Computed values

Compound, Symmetry, Case, Method, Remark, Result
the reaction MoCp2Cl2* → Mo(cyclo[CCHCHCHCH])CpCl2* + H* on Mo(110) precovered with 14.3 Zn per nm², -, 1.75 nm² cell, r2SCAN+rVV10//rev-vdW-DF2, "the same calculation in rev-vdW-DF2 missed its lab check on clean surfaces' barriers; the barrier may be too high, as the path starts above the reactants' lowest state; it binds differently on the clean surface", "energy of the transition state less that on the clean surface, both relative to the gas 2.45 eV"
Al6Re, Cmcm, stoichiometric crystal, RPBE + transition-state theory with r2SCAN vibrations, the same calculation in r2SCAN missed its lab check on diffusion in compounds; a lower path may exist, Arrhenius activation energy at 300 °C of the net-transport (not tracer) diffusivity of Al (along a) 1.83 eV; log10 of the net-transport (not tracer) diffusivity of Al in cm²/s at 100 °C (along a) -27.0; log10 of the net-transport (not tracer) diffusivity of Al in cm²/s at 300 °C (along a) -18.3; log10 of the net-transport (not tracer) diffusivity of Al in cm²/s at 400 °C (along a) -16.0
the reaction Ru(PhEt)(chd)* → Ru(chd)* + PhEt* on Ru(10-15) precovered with 11.8 H per nm², -, "1.69 nm² cell, PhEt: ethylbenzene, chd: 1,3-cyclohexadiene", harmonic transition-state theory on rev-vdW-DF2, "this method missed its lab check on clean surfaces' barriers; an adsorbate's ring lies on the surface, and has nearly left its metal; the barrier may be too high, as the path starts above the reactants' lowest state; may be too fast, as any rise to the separated fragments isn't counted", log10 of the forward rate constant in s⁻¹ (200 °C) 7.9; log10 of the forward rate constant in s⁻¹ (300 °C) 8.9; log10 of the forward rate constant in s⁻¹ (400 °C) 9.5
surface-hydroxylated m-HfO2(-111) (2.3 OH_t and 2.3 OH_br per nm²), -, "surface Hf atom (bonded to 6 O, and to O of the adsorbate; 1.9 Å below the adsorbate-free surface's top heavy atom; one of 2 alike) beside the adsorbed product of the step W(CO)6 → W(CO)5* + CO, coverage 0.76 per nm²", r2SCAN on r2SCAN+rVV10 geometries, the product may have lower forms, "Bader charge of Hf (ground state) 2.65 e; Bader charge of Hf (with the core hole, counting its charge) 2.78 e; range of the initial-state Hf 4f7/2 shifts over the like atoms (highest less lowest) 0.09 eV"
an O vacancy with added NH near the interface of amorphous Al2O3 on amorphous In3GaZn2O8, -, 0.4 Å into the amorphous In3GaZn2O8 from interface 1, HISS, one site in one model; the passivant doesn't stay bonded at the defect; includes a wider rearrangement of the stack; an unsure charge correction; the same calculation in HSE06 missed its lab check, transition level above valence band of amorphous In3GaZn2O8 (+6/+3) 1.70 eV
wurtzite AlN, -, "Ag replacing Al, charge 0, spin 1, about C1 symmetry, nucleus: N with 3 Al at 1.83 to 1.87 Å and 1 Ag at 2.12 Å, 3.49 Å from the atom with the most spin", DFT-HSE06, -, principal ¹⁴N hyperfine value (smallest in size) 0.27 MHz; principal ¹⁴N hyperfine value (middle in size) -1.31 MHz; principal ¹⁴N hyperfine value (largest in size) 17.8 MHz; core-polarization part of the isotropic ¹⁴N hyperfine coupling -6.75 MHz
rutile O2Ti, #136, "Ir replacing Ti, charge +1, spin 1, about D2h symmetry, nucleus: O with 1 Ir at 1.91 Å and 2 Ti at 2.04 to 2.05 Å, 1.91 Å from the atom with the most spin, mean of 2 alike", r2SCAN on HSE06 geometries, -, quadrupole coupling eQVzz/h of ¹⁷O -4.09 MHz; net spin on the atom (in its Voronoi cell) 0.184 electrons
freestanding (111)-oriented monoclinic ZrO2 (P21/c) thin film with a thickness of 6 cation layers, -, "bare, doped with 2 Al for Zr and 1 O vacancy per 49 Å² cell, dopants in the middle layers", r2SCAN+rVV10, not checked against measurements, mean effective coordination number of Al 4.9; mean bond length of Al 1.879 Å; mean Bader charge of Al 2.50 e; shortest distance from Al to Al 2.88 Å; shortest distance from Al to O vacancy 2.31 Å; mean change in the bond vectors far from the dopants 0.05 Å
beta-Si3N4, P63/m, "interstitial Na, charge +1", DFT-PBEsol, "rough, as an atom is too loosely held to be harmonic", stretching force constant between Na and N (the 6 nearest N) 0.4 eV/Å²
"N/Cl anion-codoped Pca21 ZrO2, N on 1.56% and Cl on 1.56% of the anion sublattice", -, "stress-free, Zr32O62NCl cell", DFT-PBEsol, not checked against measurements, lattice constant a 5.272 Å; lattice constant b 5.068 Å; lattice constant c 5.087 Å
"Pbcn-phase ZrO2 with Ba and Ta substituting 6.25% and 12.5% of the cations, respectively", -, "stress-free, one quasi-random Zr26Ta4Ba2O64 cell", r2SCAN+rVV10, not checked against measurements, shortest edge of the pseudocubic cell 5.011 Å; middle edge of the pseudocubic cell 5.225 Å; longest edge of the pseudocubic cell 5.630 Å
ordered Ga0.75Al0.25P, #215, "Hf replacing Al, an ordered alloy", DD-RSH-CAM, "spin-orbit coupling matters here, and is left out; less sure for a partly filled d or f shell; this method missed its lab check", transition level above valence band (+1/0) 1.77 eV; transition level below conduction band (+1/0) 0.61 eV
cubic O3Y2, -, "Al replacing Y, charge +2, spin 1, on the Y site with 6 O at a mean 2.28 Å, about C2 symmetry, nucleus: Y with 6 O at 2.21 to 2.37 Å, 2.32 Å from the atom with the most spin, mean of 2 alike", DFT-HSE06, -, net spin on the atom (in its Voronoi cell) -0.007 electrons; net s spin on the atom (in its PAW sphere) -0.001 electrons; net p spin on the atom (in its PAW sphere) -0.004 electrons; net d spin on the atom (in its PAW sphere) -0.008 electrons; net f spin on the atom (in its PAW sphere) 0.001 electrons
the aqueous equilibrium [Au(C2H3N3)(OH)] + C2H2N3⁻ ⇌ [Au(C2H2N3)2]⁻ + H2O, -, "ligand, in any protonation state: 1,2,4-triazole", ωB97M-V/SMD//B3LYP-D4 with no outer waters, this method missed its lab check; the method's mean absolute error on like measurements is 9.3 log units, log10 of the binding constant at 25 °C 14.7; standard Gibbs energy of reaction at 25 °C -83.8 kJ/mol
otherwise adsorbate-free InP(110) surface, -, "reaction SH* → S* + H* (decomposition of an adsorbed fragment; the group's H moves to a surface P atom that is three or more bonds from its site, and its S atom bonds to a surface In atom that is two bonds from its site) at two bonded surface atoms (In-SH and P-H), 1.47 nm² cell", RPBE//r2SCAN+rVV10, not checked against measurements, "reaction energy 0.54 eV; reaction energy (to the product, at the best site found) 0.47 eV"
amorphous In-Zn-O with In:Zn = 1:1, -, "Zn atom (bonded to 4 O; 3.73 Å from the defect) at an O vacancy (charge 0; the missing O was bonded to 1 In and 2 Zn; nearest metals Zn at 1.4 Å, Zn at 1.7 Å, In at 1.9 Å, Zn at 3.4 Å and Zn at 3.5 Å)", DFT-r2SCAN, such values missed their lab check; a learned potential made the glass, quadrupole coupling C_Q of ⁶⁷Zn 22.9 MHz; field-gradient asymmetry η 0.64